{"formula": "wurtzite AlN", "sg": "P63mc", "case": "Hf on Al's site next to Mg on Al's site, charge -1, spin 1/2, about Cs symmetry, nucleus: Al with 4 N at 1.89 to 1.93 Å, 2.98 Å from the atom with the most spin, mean of 2 alike", "xc": "PBEsol on HSE06 geometries", "remark": "the isotropic part lacks core polarization", "a_iso(²⁷Al) [MHz]": 24.8, "b(²⁷Al) = (A_∥ − A_iso)/2 [MHz]": 6.80}